Calculated properties

Q: What does DFT-r2SCAN give for Hf4FeCoP2 (Pm)?
A: The compression modulus is 164 GPa.

Q: What does DFT-r2SCAN give for Ca5Pd6P6 (Pmma)?
A: The compression modulus is 97 GPa.

Q: What does DFT-r2SCAN give for TmAu3 (Pmmn)?
A: The compression modulus is 123 GPa.

Task: estimate the r²SCAN+rVV10 result for CuInSe2 (I-42m).
Answer: compression modulus 27 GPa
When CuInSe2 (chalcopyrite, I-42d) is measured, the bulk modulus is 53.6 GPa.

Q: What does DFT-r2SCAN give for TiZnGa (P-6m2)?
A: The compression modulus is 124 GPa.

Q: What does DFT-r2SCAN give for Ti4WMn5 (P4/mmm)?
A: The compression modulus is 154 GPa.

Task: estimate the DFT-r2SCAN result for Ta2WMo (P4/mmm).
Answer: compression modulus 249 GPa

Q: What does DFT-r2SCAN give for Zr6IrAs2 (P-62m)?
A: The compression modulus is 135 GPa.

Task: estimate the DFT-r2SCAN result for TiPTe (Immm).
Answer: compression modulus 75 GPa

Q: What does DFT-r2SCAN give for AgZnRhF6 (P-31c)?
A: The compression modulus is 56 GPa.

Task: estimate the DFT-r2SCAN result for Sc5AgIn4 (P4/mmm).
Answer: compression modulus 74 GPa

Q: What does r²SCAN+rVV10 give for FrYTe2 (R-3m)?
A: The compression modulus is 31 GPa.

Q: What does DFT-r2SCAN give for La5Ir4Sn10 (P4/mbm)?
A: The compression modulus is 94 GPa.

Task: estimate the DFT-r2SCAN result for GdRhZn (Pnma).
Answer: compression modulus 106 GPa

Q: What does r²SCAN+U give for SrCaMnTiO6 (P4mm)?
A: The compression modulus is 184 GPa.

Task: estimate the DFT-r2SCAN result for ScMn2C2 (Fddd).
Answer: compression modulus 205 GPa

Q: What does DFT-r2SCAN give for FeRh4Zn2Ga (P4/mmm)?
A: The compression modulus is 208 GPa.

Task: estimate the DFT-r2SCAN result for YVSi (P4/nmm).
Answer: compression modulus 102 GPa

Q: What does r²SCAN+rVV10 give for Ir4InBi12 (Im-3)?
A: The compression modulus is 89 GPa.

Task: estimate the DFT-r2SCAN result for La3Cu4Ge2 (C2/m).
Answer: compression modulus 78 GPa

Q: What does DFT-r2SCAN give for Y2Ni3ZnGe4 (P-4m2)?
A: The compression modulus is 122 GPa.

Task: estimate the DFT-r2SCAN result for Cu2SiSe3 (Cc).
Answer: compression modulus 72 GPa

Q: What does DFT-r2SCAN give for Y2NiRu (P4/mmm)?
A: The compression modulus is 103 GPa.

Task: estimate the DFT-r2SCAN result for LiLa2HO3 (Immm).
Answer: compression modulus 133 GPa

Q: What does r²SCAN+rVV10 give for C12H10ClNO2Ru (P-1)?
A: The compression modulus is 16 GPa.

Q: What does DFT-r2SCAN give for LaPt3Ge (Cmcm)?
A: The compression modulus is 156 GPa.

Q: What does r²SCAN+U give for Ca5FeSi6O18 (P-1)?
A: The compression modulus is 106 GPa.

Q: What does DFT-r2SCAN give for Ba8CuGa2 (C2/m)?
A: The compression modulus is 13 GPa.

Task: estimate the DFT-r2SCAN result for Zr3Ni2IrZn3 (P-62m).
Answer: compression modulus 150 GPa

Q: What does DFT-r2SCAN give for Y5TaRu6 (Immm)?
A: The compression modulus is 135 GPa.

Q: What does DFT-r2SCAN give for PbSc2S4 (Pnma)?
A: The compression modulus is 74 GPa.

Q: What does DFT-r2SCAN give for MnCoGe (P-62m)?
A: The compression modulus is 141 GPa.